Simulation summary

Nb3V2Ge3C (P63/mcm, No. 193), (11-20) face | r2SCAN+rVV10 | work function 4.56 eV
Ba2La3AsSe2S2 (I4/mmm), (001) surface | r2SCAN | work function 1.09 eV